Simulation summary

- L12 Au3Ni, (111)-oriented surface, 4.6 Å thick: PET-OMAD-S (machine-learned potential) surface energy 1.15 J/m2
- stishovite (SiO2), (001)-oriented surface, 5.4 Å thick: SevenNet-l3i5 (machine-learned potential) surface energy 0.71 J/m2; vs experiment: SiO2 (amorphous): mean surface energy 0.26 J/m² (296 K, total surface energy (enthalpy), heat of solution)
- Mg2Zn4S3Te3 (Cm), (010)-oriented surface, 12.4 Å thick: GGA-PBEsol surface energy 0.18 J/m2
- TaNbAsP (Imm2), (010) surface, 10.2 Å film: MACE-MPA-0 (machine-learned potential) surface energy 2.13 J/m2
- In3Al2As5 (Imm2), (100)-oriented surface, 6.3 Å thick: LDA (remark: doubtful: it includes the strain energy of another functional's geometry) surface energy 0.77 J/m2
- LiScS2 (R-3m), (11-20) surface, 7.4 Å film: GGA-PBEsol (remark: doubtful: it includes the strain energy of another functional's geometry) surface energy 0.89 J/m2
- InGa2N3 (Cmc21), (100)-oriented surface, 9.9 Å thick: PBE+D3(BJ) (remark: doubtful: it includes the strain energy of another functional's geometry) surface energy 1.95 J/m2
- AlGaAs2 (P-4m2), (100) surface, 6.1 Å film: LDA (remark: doubtful: it includes the strain energy of another functional's geometry) surface energy 0.92 J/m2
- zinc-blende ZnS, (110)-oriented surface, 9.6 Å thick: MS2 (remark: doubtful: it includes the strain energy of another functional's geometry) surface energy 0.50 J/m2
- W (Im-3m), (110) surface, 8.9 Å film: LDA (remark: doubtful: it includes the strain energy of another functional's geometry) surface energy 3.67 J/m2; vs experiment: W (Im-3m): mean surface energy 2.9 J/m² (crystal-vapor)
- ZrHfO4 (I-4m2), (100) surface, 4.0 Å film: revPBE (remark: doubtful: it includes the strain energy of another functional's geometry) surface energy 0.71 J/m2
- InAl3 (P63/mmc), (0001)-oriented surface, 12.8 Å thick: PET-OMAD-S (machine-learned potential) surface energy 0.66 J/m2
- C14 Laves phase CaLi2 (P63/mmc), (10-10)-oriented surface, 5.3 Å thick: r²SCAN surface energy 0.53 J/m2
- InGa3As4 (Cm), (010)-oriented surface, 8.3 Å thick: GGA-PBEsol (remark: doubtful: it includes the strain energy of another functional's geometry) surface energy 0.55 J/m2
- MgCo2 (P63/mmc), (10-10)-oriented surface, 4.1 Å thick: EAM (force field) surface energy 1.09 J/m2
- TaNbC2 (P-6m2), (11-20) surface, 7.6 Å film: GGA-PBE (remark: doubtful: it includes the strain energy of another functional's geometry) surface energy 2.50 J/m2